1. MoPt2, film, in (001) orientation,, about 12 Å thick, with Ag for the outermost Pt: optB88-vdW density of states within about 0.2 eV of the Fermi level 0.761 states/eV per atom